First-principles data

According to HSE06 hybrid DFT, ordered HfTi2Si0.5Ge0.5O8 (space group No. 71) has a calculated energy gap of 3.4 eV.